nickel(II) pyrophosphate in P3̄1m by DFT-HSE06 => theoretical least direct gap 5.44 eV
B2 LaMg by DFT-PBE => formation energy -0.12 eV/atom [observed: formation enthalpy -4.3 kcal/mol (298 K)]
Ti₃Re₄Ni₂ in I4/mmm by DFT-r2SCAN => shear modulus 115 GPa, Young's modulus 300 GPa
TiFeH₃ in Cmcm by DFT-r2SCAN => largest atomic moment 1.24 μB, magnetisation 0.00 T, size of the spin polarisation at Fermi level 0.0 %, lead of parallel spins over the best other order -99 meV per magnetic atom